We ran rev-vdW-DF2 on the band of the O-H stretch of hydrogen-bonded OH bonded to Si (the higher in wavenumber of 2 such; one mode per cell) at the reacting site before the step O-H* + SiMe3(NEt2) → O-SiMe2(NEt2)* + CH4 on amorphous SiO2 slab bearing 4.1 OH per square nanometer of surface (computational cell 1.5 nm² in area) (remark: one small patch, and a learned potential made the glass) and found that its average interatomic distance in the bonds that stretch is 0.985 Å. When the band of the Ir-H stretch of IrH bonded to 9 Ir (2 modes per cell) at the reacting site after the step H2 → H* + H* (H2 dissociates at a bond to H) on bare Ir(111) (1.0 nm² cell) is calculated with rev-vdW-DF2 (remark: the product may have lower forms), the average interatomic distance in the bonds that stretch is 1.606 Å. We ran rev-vdW-DF2 on the band of the symmetric Si-Cl stretch of Cl bonded to Si (mixed with the Si-Si stretch of Si bonded to three Cl and Si; the highest in wavenumber of 3 such; one mode per cell) at the reacting site before the step O-Si(SiCl3)Cl2* + H2O → O-Si(SiCl3)Cl(OH)* + HCl (earlier: Si2Cl6 binds at O-H and loses Cl as HCl; SiCl3 = trichlorosilyl) on amorphous InGaZnO4 slab bearing 6.9 OH per square nanometer of surface (computational cell 1.2 nm² in area) (remark: one small patch, and a learned potential made the glass) and found that its average interatomic distance in the bonds that stretch is 2.067 Å. When the band of the O-H stretch of hydrogen-bonded OH bonded to two Al and Ti (the lower in wavenumber of 2 such; one mode per cell) at the reacting site after the step O-SiMe3* + TiCl4 → O-TiCl3* + SiMe3Cl (earlier: SiMe3(NMe2) binds at O-H and loses NMe2 as HNMe2) on (0001)-oriented α-Al2O3 with a hydroxylated surface (15.3 bridging OH sites/nm²) (computational cell 1.4 nm² in area) is calculated with rev-vdW-DF2 (remark: the product may have lower forms), the average interatomic distance in the bonds that stretch is 0.996 Å. When the band of the O-H stretch of hydrogen-bonded OH bonded to two Hf (one mode per cell) at the reacting site before the step O-H* + GaEt3 → O-GaEt2* + C2H6 on hydroxylated monoclinic HfO2(-111) with terminal and bridging OH densities of 2.3 and 2.3 nm⁻² respectively (computational cell 1.3 nm² in area) is calculated with r²SCAN+rVV10, the average interatomic distance in the bonds that stretch is 0.997 Å, the bond-parallel Cartesian force constant k∥ between the two bonded atoms is 34.0 eV/Å² and the hydrogen-to-oxygen distance in the hydrogen bond is 1.73 Å. When the band of the antisymmetric N-H stretch of weakly hydrogen-bonded NH2 bonded to Si (one mode per cell) at the reacting site before the step N-HfCl(NH2)2* + NH3 → N-Hf(NH2)3* + HCl (earlier: HfCl4 binds at N-H and loses Cl as HCl, then NH3 replaces the grafted group's Cl with NH2, releasing HCl (twice)) on β-Si3N4(0001) with surface densities of 6.0 nm⁻² for NH2 and 6.0 nm⁻² for NH (computational cell 1.5 nm² in area) is calculated with rev-vdW-DF2, the average interatomic distance in the bonds that stretch is 1.021 Å. When the band of the Si-Cl stretch of Cl bonded to Si (mixed with the motion of the slab's own bonds; one mode per cell) at the reacting site after the step SiCl4(g) → SiCl3* + Cl* (at two bonded surface atoms (bare Si and bare Si)) on otherwise hydrogen-terminated Si(110) surface (computational cell 1.3 nm² in area) is calculated with rev-vdW-DF2 (remark: the product may have lower forms), the average interatomic distance in the bonds that stretch is 2.105 Å.